We ran r2SCAN on GeLiRhZr (space group F$\bar{4}$3m) and found that its calculated minimum direct energy gap is 2.130 eV.
When C$_4$H$_4$N$_8$O$_2$ (space group P2$_1$/c) (-2.4% uniaxial strain along [001]) is calculated with HSE06+D3, the calculated minimum direct energy gap is 3.562 eV, the direction-averaged hole mass m$_h$ (harmonic mean) is 3.131 mₑ, the energy relative to the unstrained structure is 0.096 meV/atom and the uniaxial stress σ (positive in tension) is -0.090 GPa.
We ran HSE06 on Cd$_4$PbSe$_5$ (space group I$\bar{4}$) and found that its calculated minimum direct energy gap is 2.427 eV.
When unstrained Sc2O3 (Ia-3) is measured, the band gap is 5.7 eV. We ran HSE06 on scandium oxide (Sc$_2$O$_3$) (space group C2/m) (+3.6% shear strain between [001] and [010]) and found that its calculated minimum direct energy gap is 5.708 eV.
We ran HSE06 on BeHg2Te3 (space group Cmc21) and found that its calculated minimum direct energy gap is 1.175 eV and its median optical excitation energy is 3.929 eV.
When Ba2LuO3F (space group P4/nmm) is calculated with LAK, the calculated minimum direct energy gap is 3.527 eV.
When C5H7N11O6 (space group P-1) (at 1 GPa) is calculated with HSE06+D3(BJ) (remark: doubtful: the cell isn't fully relaxed), the calculated minimum direct energy gap is 3.145 eV.
When BaCu$_2$F$_2$Se$_2$Sr (space group P4mm) is calculated with HSE06, the calculated minimum direct energy gap is 2.708 eV and the median optical excitation energy is 6.905 eV.